First-principles data

Compound & Symmetry & Case & Theory & Remark & E_surf [J m⁻²] \\
\hline
Mg2RhSi & P63/mmc & (10-10) surface, 10.8 Å film & MACE-MPA-0 (machine-learned potential) & - & 1.33 \\
TlZnCl3 & C2/m, no. 12 & (001) face, film thickness 14.6 Å & vdW-DF3-opt1 & doubtful: it includes the strain energy of another functional's geometry & 0.13 \\
ZrTiMo2C4 & C2/m & (010) surface, 6.2 Å film & hybrid DFT (HSE06) & doubtful: it includes the strain energy of another functional's geometry & 3.09 \\
CaMgSb & I4/mmm, no. 139 & (100) face, film thickness 6.6 Å & DFT (r2SCAN) & - & 0.89 \\